Crystal	Symmetry	Functional	net magnetic moment μ [μB per atom]
Ca4Mn6MoO16	Fmm2	PBE+U	0.00